First-principles data

RPBE gives one adsorbed Sb atom on an Ag(111) substrate (unreacted with the surface) (remark: the same calculation in r2SCAN+rVV10 missed its lab check) a binding energy against the free atom (positive if bound) of 2.04 eV.
rev-vdW-DF2 predicts that a single Bi adatom on bare Ge(100), with buckled dimers (p(2×2)) (unreacted with the surface) (remark: the same calculation in r2SCAN+rVV10 missed its lab check; may include a change of the surface itself) has a binding energy against the free atom (positive if bound) of 2.47 eV.